ordered Bi2Te1.5Se1.5 (R-3m) / PBE+D3(BJ) / G_Hill: 23.30 GPa / VRH-averaged elastic modulus E: 58.30 GPa / C11: 81.01 GPa / C12: 21.98 GPa / C13: 27.08 GPa / C33: 46.65 GPa
ordered Sn0.5Ge0.5Te (P4/mmm) / PET-MAD-S 1.6 (machine-learned potential) / G_Hill: 25.17 GPa / VRH-averaged elastic modulus E: 62.59 GPa / enthalpy of mixing ΔH_mix from the Fm-3m end members SnTe and GeTe: 31.78 meV/atom
Cd3Mg3S4Se2 (P3m1) / SevenNet-0 (machine-learned potential) / G_Hill: 11.83 GPa / VRH-averaged elastic modulus E: 32.81 GPa / C11: 68.86 GPa / C12: 41.05 GPa / C13: 33.82 GPa / C33: 81.94 GPa
NaLaZnCd3P4 (Pm) / PET-MAD-S 1.6 (machine-learned potential) / G_Hill: 30.27 GPa / VRH-averaged elastic modulus E: 77.55 GPa / highest phonon frequency at q = 0 for the cell used in the calculation: 316.8 1/cm / enthalpy of mixing ΔH_mix from the P2/m end members NaLaCd4P4 and NaLaZn4P4: 13.50 meV/atom
Rb2PdAgF6 (I4/mmm) / PET-MAD-S 1.6 (machine-learned potential) / G_Hill: 19.86 GPa / VRH-averaged elastic modulus E: 53.85 GPa / C11: 86.96 GPa / C12: 58.88 GPa / C13: 40.02 GPa / C33: 107.4 GPa
Ba2HgBi2 (Ibam) / MACE-MPA-0 (machine-learned potential) / G_Hill: 11.03 GPa / VRH-averaged elastic modulus E: 28.56 GPa / Hill-averaged Poisson ratio: 0.294 / polycrystalline P-wave velocity: 2.297 km/s / polycrystalline transverse sound velocity: 1.240 km/s / elastic-constant Debye temperature T_D: 119.2 K
Ti2PtZn (P4mm) / MACE-MPA-0 (machine-learned potential) / G_Hill: 51.14 GPa / VRH-averaged elastic modulus E: 136.2 GPa / C11: 170.8 GPa / C12: 140.3 GPa / C13: 108.9 GPa / C33: 161.9 GPa
ordered NbAs0.5P0.5 (Imm2) / GGA-PBEsol / G_Hill: 108.0 GPa / VRH-averaged elastic modulus E: 272.4 GPa / Hill-averaged Poisson ratio: 0.262 / polycrystalline P-wave velocity: 6.715 km/s / polycrystalline transverse sound velocity: 3.815 km/s / elastic-constant Debye temperature T_D: 497.8 K
Y2Sc3InN6 (Pm) / PET-MAD-S 1.6 (machine-learned potential) / G_Hill: 60.57 GPa / VRH-averaged elastic modulus E: 159.2 GPa / highest phonon frequency at q = 0 for the cell used in the calculation: 600.4 1/cm / enthalpy of mixing ΔH_mix from the Cmcm end members YSc2N3 and YIn2N3: -4.093 meV/atom
ordered Ba1.5Sr0.5Bi (Immm) / PET-OMAD-S (machine-learned potential) / G_Hill: 14.20 GPa / VRH-averaged elastic modulus E: 35.23 GPa
ordered Mg0.25Zn0.75Se (Pm-3m) / PET-OMat-S (machine-learned potential) / G_Hill: 36.87 GPa / VRH-averaged elastic modulus E: 94.56 GPa / highest phonon frequency at q = 0 for the cell used in the calculation: 221.2 1/cm / Hill-averaged Poisson ratio: 0.282 / polycrystalline P-wave velocity: 4.651 km/s / polycrystalline transverse sound velocity: 2.561 km/s
SnHf2GeO8 (P2) / SevenNet-l3i5 (machine-learned potential) / G_Hill: 71.36 GPa / VRH-averaged elastic modulus E: 188.9 GPa / highest phonon frequency at q = 0 for the cell used in the calculation: 748.7 1/cm / enthalpy of mixing ΔH_mix from the P2 end members SnGe3O8 and SnHf3O8: 15.28 meV/atom / Hill-averaged Poisson ratio: 0.324 / polycrystalline P-wave velocity: 5.833 km/s
CuAlTe2 (copper aluminum ditelluride) (P3m1) / GGA-PBE (remark: doubtful) / G_Hill: 16.67 GPa / VRH-averaged elastic modulus E: 44.37 GPa / C11: 62.78 GPa / C12: 36.18 GPa / C13: 24.87 GPa / C33: 99.29 GPa
MnZnS2 (P4/mmm) / PET-OMat-S (machine-learned potential) / G_Hill: 39.68 GPa / VRH-averaged elastic modulus E: 100.1 GPa / C11: 125.4 GPa / C12: 33.19 GPa / C13: 46.49 GPa / C33: 127.9 GPa
Al2InGaP4 (Pm) / GGA-PBEsol / G_Hill: 41.84 GPa / VRH-averaged elastic modulus E: 107.0 GPa / enthalpy of mixing ΔH_mix from the Pm end members In3GaP4 and Al3GaP4: 7.739 meV/atom / Hill-averaged Poisson ratio: 0.278 / empirically predicted hardness H_V: 6.318 GPa / polycrystalline P-wave velocity: 6.239 km/s
LaBiPb2 (P4/mmm) / MACE-MPA-0 (machine-learned potential) / G_Hill: 14.22 GPa / VRH-averaged elastic modulus E: 38.96 GPa / highest phonon frequency at q = 0 for the cell used in the calculation: 94.51 1/cm / Hill-averaged Poisson ratio: 0.370 / polycrystalline P-wave velocity: 2.603 km/s / polycrystalline transverse sound velocity: 1.182 km/s
ordered ScAs0.75P0.25 (Pm-3m) / LDA / G_Hill: 63.45 GPa / VRH-averaged elastic modulus E: 157.5 GPa / highest phonon frequency at q = 0 for the cell used in the calculation: 287.0 1/cm / enthalpy of mixing ΔH_mix from the Fm-3m end members ScAs and ScP: 8.095 meV/atom / Hill-averaged Poisson ratio: 0.241 / polycrystalline P-wave velocity: 6.226 km/s
ordered Mg0.5Zn0.5O (Cmmm) / GGA-PBE / G_Hill: 35.89 GPa / VRH-averaged elastic modulus E: 97.40 GPa
WTiNbVO8 (Pm) / PET-OMat-S (machine-learned potential) / G_Hill: 69.28 GPa / VRH-averaged elastic modulus E: 185.0 GPa / highest phonon frequency at q = 0 for the cell used in the calculation: 728.5 1/cm
MgGeN2 (magnesium germanium nitride) (P3m1) / PET-OMat-S (machine-learned potential) / G_Hill: 71.26 GPa / VRH-averaged elastic modulus E: 179.7 GPa / C11: 229.4 GPa / C12: 89.48 GPa / C13: 51.42 GPa / C33: 285.4 GPa